Simulation summary

When Cu2ScGaO4 in No. 164 is calculated with vdW-DF-C09, the lowest Γ-point phonon frequency excluding acoustic modes (imaginary reported as negative) is 43.41 cm-1.